compound, space group, system, functional, remark, result
tetragonal intermetallic CrCoPd2, P4/mmm, -, HISS, doubtful: it relaxed to a cell whose proportions differ from the given one's by over 8%, density of states within about 0.2 eV of the Fermi energy 0.485 states/eV per atom; spin polarisation near the Fermi level 17.65 %; shear modulus (VRH average) 32.30 GPa; VRH-averaged elastic modulus E 89.37 GPa; c11 189.2 GPa; c12 74.78 GPa
orthorhombic intermetallic Ni2Al, Cmc21, -, rMS-RPBEl, -, density of states within about 0.2 eV of the Fermi energy 0.740 states/eV per atom
ZrRhNiIn, F-43m, -, DFT (PBEsol), -, density of states within about 0.2 eV of the Fermi energy 0.757 states/eV per atom; avg. Fermi velocity v_F 3.721 10⁵ m/s; shear modulus (VRH average) 42.08 GPa; VRH-averaged elastic modulus E 116.6 GPa; c11 194.4 GPa; c12 157.9 GPa
tetragonal intermetallic TiRh2Zn, P4/mmm, -, HSE06 hybrid DFT, -, density of states within about 0.2 eV of the Fermi energy 0.163 states/eV per atom; avg. Fermi velocity v_F 3.890 10⁵ m/s; shear modulus (VRH average) 94.17 GPa; VRH-averaged elastic modulus E 244.7 GPa; c11 329.4 GPa; c12 166.7 GPa
orthorhombic Hf3CO2, Immm, biaxially strained by -1% in the (001) plane, mBEEF, -, density of states within about 0.2 eV of the Fermi energy 0.274 states/eV per atom
hexagonal calcium platinum phosphide CaPtP, P63/mmc, -, MS-B86bl, -, density of states within about 0.2 eV of the Fermi energy 0.450 states/eV per atom
tetragonal CuSbSn, P4/nmm, -, DFT (PBEsol), doubtful, density of states within about 0.2 eV of the Fermi energy 0.307 states/eV per atom
tetragonal intermetallic Ru2Ni, I4/mmm, -, HISS, -, density of states within about 0.2 eV of the Fermi energy 0.799 states/eV per atom; avg. Fermi velocity v_F 5.082 10⁵ m/s; shear modulus (VRH average) 144.2 GPa; VRH-averaged elastic modulus E 371.9 GPa; c11 477.5 GPa; c12 194.5 GPa